Computed values

Cr4AlGa (#129) was studied in DFT (r2SCAN) (remark: doubtful: the cells may be in different spin or electronic states, so their differences needn't come from the stated change), where its cell volume per atom equals 12.3 Å³/atom. Ga2IBr (#12) was studied in vdW-DF-C09 (remark: doubtful), where its conduction-band effective mass equals 0.12 m_0.